DFT results

crystal; symmetry; case; method; result
Al1 Ir6 Zr1; #123; uniaxial strain ∥ [001]: +2%, transverse dimensions constant; DFT-r2SCAN; "mean distance to the closest neighbouring atom 2.732 Å; smallest first-neighbour distance of iridium 2.718 Å; longest Ir bond length in the first coordination shell 2.830 Å"
MnAlSi; P4/nmm; -; PET-OMat-S (machine-learned potential); lowest Γ-point phonon frequency excluding acoustic modes (imaginary reported as negative) 185.0 cm⁻¹